{"compound": "CeNi2Sn", "space_group": "Pmma", "method": "r²SCAN", "magnitude of the spin contribution to the cerium magnetic moment in the presence of SOC [μB]": 0.74}
{"compound": "Cu5 Pd2 Pt2", "space_group": "P-1", "method": "r²SCAN", "electronic density of states N(EF) with SO coupling [per eV per atom]": 0.42}
{"compound": "Ba2 O12 Os3 Sr1", "space_group": "R-3m", "method": "r²SCAN", "average Bader charge of Ba [e]": 1.66, "average Bader charge of Sr [e]": 1.68, "average Bader charge of Os [e]": 2.54, "average Bader charge of O [e]": -1.05}
{"compound": "Mo9 S11 Tl2", "space_group": "R-3", "method": "r²SCAN", "net magnetization [μ_B/atom]": 0.06}
{"compound": "Ti", "space_group": "Fmmm", "method": "r²SCAN", "450 nm reflectance [%]": 48, "550 nm reflectance [%]": 43, "633 nm reflectance [%]": 50, "650 nm reflectance [%]": 51}
{"compound": "K2 Mg5 Pb3", "space_group": "I4/mmm", "method": "r²SCAN", "450 nm reflectance [%]": 58, "550 nm reflectance [%]": 56, "633 nm reflectance [%]": 56, "650 nm reflectance [%]": 56}
{"compound": "Ca1 Cd3 F12 Tl4", "space_group": "Im-3m", "method": "r²SCAN", "E_hull [meV per atom]": 17, "E_coh [eV atom⁻¹]": 3.71, "volumetric mass density [g/cc]": 6.85, "spin-orbit-corrected formation energy per atom [eV atom⁻¹]": -2.461}
{"compound": "Bi1 Se6 Zr2", "space_group": "C2/m", "method": "r²SCAN+rVV10", "C46 [GPa]": 14.2}
{"compound": "Mn1 Se3 Th1", "space_group": "Cmcm", "method": "r²SCAN", "magnitude of the spin contribution to the manganese magnetic moment in the presence of SOC [μB]": 4.32}
{"compound": "Cd3 Mg2 S4 Te1", "space_group": "I-4m2", "method": "r²SCAN+rVV10", "energy separation between the two highest valence bands [eV]": 0.73}
{"compound": "LiIn3Cl4", "space_group": "Pmn21", "method": "r²SCAN+rVV10", "E_hull [meV per atom]": 41, "E_coh [eV atom⁻¹]": 3.10, "volumetric mass density [g/cc]": 3.90}
{"compound": "PbCoOsO6", "space_group": "P312", "method": "r²SCAN+U", "pressure derivative of the band gap [meV/GPa]": -82.5, "theoretical V(dE_g/dV) [eV]": 6.93, "volume dependence of the magnetic moment, ∂ln m/∂ln V": -0.22, "inverse volume compressibility [GPa]": 84.0}